When Lu2OSeF2 (R-3m) (+2% biaxial strain in the (11-20) plane, other dimensions held) is calculated with r2SCAN, the lowest ω_opt(Γ) (< 0 if imaginary) is 46.93 cm^-1, the average ε_∞ is 4.604 and the orientationally averaged refractive index in the long-wavelength limit is 2.146.

When Cl3I (P-1, triclinic) is calculated with PET-OMAD-S+D3(BJ) (machine-learned potential), the lowest ω_opt(Γ) (< 0 if imaginary) is 52.91 cm^-1.

We ran HSE06 on CuAu-type IrNb (-0.8% (110) biaxial strain) and found that its lowest ω_opt(Γ) (< 0 if imaginary) is 151.2 cm^-1.

We ran Stillinger-Weber (force field) on CdHgZn2Se4 (P3m1) (+4.5% shear strain between [11-20] and [1-100]) and found that its lowest ω_opt(Γ) (< 0 if imaginary) is 40.64 cm^-1.